Computed values

* Mg2Nb2O7 (#2): r2SCAN meta-GGA 24 component of the elastic stiffness tensor in Voigt notation 13.2 GPa, 25 component of the elastic stiffness tensor in Voigt notation 15.0 GPa, 26 component of the elastic stiffness tensor in Voigt notation 7.9 GPa, 34 component of the elastic stiffness tensor in Voigt notation -9.6 GPa, 35 component of the elastic stiffness tensor in Voigt notation 12.0 GPa, 36 component of the elastic stiffness tensor in Voigt notation 1.5 GPa
* Na4Au2BiAs (#38): HSE06 hybrid DFT computed lowest direct bandgap 0.74 eV, computed band gap including spin-orbit coupling 0.49 eV, computed minimum direct band gap with spin-orbit coupling 0.49 eV
* PdCu3Zn (#12): r2SCAN meta-GGA absorptive part of the interband relative permittivity at 3 eV 6.6, absorptive part of the interband relative permittivity at 5 eV 6.2
* Y2RhSi3 (#69): r2SCAN meta-GGA absorptive part of the interband relative permittivity at 0.5 eV 45, absorptive part of the interband relative permittivity at 0.75 eV 28, absorptive part of the interband relative permittivity at 1 eV 21, absorptive part of the interband relative permittivity at 1.25 eV 18, absorptive part of the interband relative permittivity at 1.5 eV 20, absorptive part of the interband relative permittivity at 2 eV 17
* NiN2Se2 (#12): r2SCAN+rVV10 hole effective mass along b 0.46 m_0, a-axis hole effective mass 0.61 m_0
* SrMg2In (#129): r2SCAN meta-GGA ρλ product along the least favorable axis 100 ×10⁻¹⁶ Ω m²
* Tl9BiTe6 (#87): r2SCAN+rVV10 average net Bader charge per Tl atom 0.39 e, average net Bader charge per Bi atom 0.78 e, average net Bader charge per Te atom -0.72 e
* La5C2Br9 (#62): r2SCAN+rVV10 nearest-neighbour C–C distance 1.47 Å, nearest-neighbour bond length d(La–C) 2.30 Å, nearest-neighbour bond length d(La–Br) 2.93 Å